{"compound": "MoV₂Si₆", "space_group": "C222, #21", "method": "r2SCAN meta-GGA", "formation energy per atom [eV per atom]": -0.46}
{"compound": "La₂LiAsO₆", "space_group": "R-3, #148", "method": "r2SCAN meta-GGA", "formation energy per atom [eV per atom]": -2.85}
{"compound": "cubic ZrO2", "space_group": "Fm-3m", "measured": "band gap = 5.8 eV (cubic fluorite, indirect)", "method": "HSE06 hybrid DFT", "computed bandgap energy [eV]": 5.00}
{"compound": "Mn₂S₃O₁₂", "space_group": "P-1, #2", "method": "r²SCAN+U", "bulk modulus B [GPa]": 51}
{"compound": "MgK₂Cl₄", "space_group": "I4/mmm, #139", "method": "r²SCAN+rVV10", "formation energy per atom [eV per atom]": -2.28}
{"compound": "Os₃WTi₂Si₃", "space_group": "Ima2, #46", "method": "DFT (PBE)", "formation energy per atom [eV per atom]": -0.56}
{"compound": "InPd₆Sm", "space_group": "I4/mmm, #139", "method": "DFT (PBEsol)", "atomic volume [Å^3/atom]": 16.4}
{"compound": "MnNiAc₂O₆", "space_group": "Fm-3m, #225", "method": "r²SCAN+U", "formation energy per atom [eV per atom]": -2.84}